First-principles data

TPSS run on TaW7 (P4/mmm) finished: density of states within about 0.2 eV of the Fermi level = 0.351 states/eV per atom
PBEsol run on Zr2Ta5 (I4/mmm) finished: density of states within about 0.2 eV of the Fermi level = 1.372 states/eV per atom